| Crystal | Symmetry | Case | Method | Remark | Result |
|---|---|---|---|---|---|
| monoclinic HfO2 | P21/c | Mg on Hf's site next to a vacancy of O, on the O site with 4 Hf neighbours at a mean 2.20 Å, net spin 1 μB at charge -1 and 0 μB at charge -2, in a metastable form at charge -1 | r2SCAN + one-dimensional multiphonon theory with HSE06 coupling | depends on where the coupling is taken; such values missed their lab check badly, and real capture can be far faster | σn (direct multiphonon, 300 K, q = -1) 1e-17 cm² |
| 4H-SiC | P63mc | P on Si's site next to a vacancy of C, on the hexagonal site of Si and the quasi-cubic site of C, net spin 1 μB at charge 0 and 0 μB at charge -1 | HISS + one-dimensional multiphonon theory with HSE06 coupling | such values missed their lab check badly, and real capture can be far faster | σn (direct multiphonon, 300 K, q = 0) 2.6e-15 cm² |
| β-Si3N4 | P63/m | O on N's site next to a vacancy of N, on the N site with 3 Si neighbours at a mean 1.73 Å and the N site with 3 Si neighbours at a mean 1.74 Å, net spin 0 μB at charge +2 and 1 μB at charge +1, in a metastable form at charge +2 | r2SCAN + one-dimensional multiphonon theory with HSE06 coupling | one charge is never the lowest (negative U); the pair isn't bound at some charges; other routes probably dominate; depends on where the coupling is taken; such values missed their lab check badly, and real capture can be far faster | hole-capture cross section of the +1 charge state at 300 K, direct multiphonon process 1.5e-20 cm² |
| GaN | - | F–S complex (F_N–S_N), net magnetization 0 μB (q = +3), 1 μB (q = +2), metastable geometry for q = +3 | DD-r2SCAN + one-dimensional multiphonon theory with HSE06 coupling | one charge is never the lowest (negative U); the pair isn't bound at some charges; one vibration describes it poorly; from an extrapolated curve; near or past the s-wave limit, so it only shows fast capture; such values missed their lab check badly, and real capture can be far faster | σn (direct multiphonon, 300 K, q = +3) 1e-11 cm² |
| C | Fd-3m | Pt on C's site, net spin 3 μB at charge -1 and 2 μB at charge -2 | HISS + one-dimensional multiphonon theory with HSE06 coupling | from an extrapolated curve; such values missed their lab check badly, and real capture can be far faster | σn (direct multiphonon, 300 K, q = -1) 1.5e-18 cm² |
| GaAs | - | B–vacancy complex (B_Ga–V_As), net magnetization 1 μB (q = 0), 0 μB (q = -1), metastable geometry for q = 0 | r2SCAN + one-dimensional multiphonon theory with HSE06 coupling | the same atoms are lower as another defect; a lower electronic state was found; the pair isn't bound at some charges; one vibration describes it poorly; from an extrapolated curve; other routes probably dominate; such values missed their lab check badly, and real capture can be far faster | hole-capture cross section of the -1 charge state at 300 K, direct multiphonon process 1e-18 cm² |
| bixbyite In2O3 | Ia-3, No. 206 | F–vacancy complex (F_O–V_In), indium site having 6 oxygen neighbours, mean distance 2.19 Å, excess of spin-up over spin-down worth 1 μB at charge +1 and 0 μB at charge 0 | HISS + one-dimensional multiphonon theory with HSE06 coupling | one charge is never the lowest (negative U); other routes probably dominate; such values missed their lab check badly, and real capture can be far faster | σn (direct multiphonon, 300 K, q = +1) 2.4e-17 cm² |
| MgO | - | Ge atom occupying a Mg lattice site, net spin moment: 0 μB for charge +2, 1 μB for charge +1 | HISS + one-dimensional multiphonon theory with HSE06 coupling | one charge is never the lowest (negative U); from an extrapolated curve; near or past the s-wave limit, so it only shows fast capture; such values missed their lab check badly, and real capture can be far faster | σn (direct multiphonon, 300 K, q = +2) 6.3e-12 cm² |
| m-ZrO2 | - | Nb atom occupying a Zr lattice site, net spin moment: 0 μB for charge +1, 1 μB for charge 0 | r2SCAN + one-dimensional multiphonon theory with HSE06 coupling | from an extrapolated curve; near or past the s-wave limit, so it only shows fast capture; such values missed their lab check badly, and real capture can be far faster | σn (direct multiphonon, 300 K, q = +1) 2e-13 cm² |
| Si | - | Ge–Cu complex (Ge_Si–Cu_i), net spin moment: 0 μB for charge +1, 1 μB for charge 0 | HISS + one-dimensional multiphonon theory with HSE06 coupling | depends on the cell's size; from an extrapolated curve; other routes probably dominate; such values missed their lab check badly, and real capture can be far faster | σn (direct multiphonon, 300 K, q = +1) 7.4e-15 cm² |
| HfZrO4 | Pc, No. 7 | Al–H complex (Al_Zr–H_i), net magnetization 1 μB (q = -1), 0 μB (q = -2), metastable geometry for q = -2 | DD-r2SCAN + one-dimensional multiphonon theory with HSE06 coupling | one charge is never the lowest (negative U); such values missed their lab check badly, and real capture can be far faster | σn (direct multiphonon, 300 K, q = -1) 1.5e-17 cm² |
| corundum (Al2O3) | - | La–vacancy complex (La_Al–V_O), net spin moment: 1 μB for charge +3, 0 μB for charge +2 | DD-r2SCAN + one-dimensional multiphonon theory with HSE06 coupling | the repulsion is overstated; such values missed their lab check badly, and real capture can be far faster | hole-capture cross section of the +2 charge state at 300 K, direct multiphonon process 6.6e-21 cm² |